Calculated properties

BiAu2SbS4 in Cc, No. 9
functional: r2SCAN+rVV10
hole mass (harmonic mean over directions): 0.660 m_e